| compound | space group | functional | resistivity at 300 K of a square wire 8 nm wide [μΩ cm] |
|---|---|---|---|
| CsCl-type TeTh | - | DFT-PBEsol | 15.7 |
| AsCuHfSi | P4/nmm | DFT-PBEsol | 44.9 |